Task: estimate the r²SCAN result for a neutral titanium vacancy (5-fold site) in TiO₂-B (36-atom host supercell, O-rich regime) (remark: doubtful: it includes the strain energy of another functional's geometry).
Answer: defect formation enthalpy ΔH_f 4.54 eV

Q: What does r²SCAN give for neutral hydrogen at an interstitial site in normal spinel In₂MgO₄ (28 atoms per supercell, pure elements as reference)?
A: The defect formation enthalpy ΔH_f is 1.82 eV.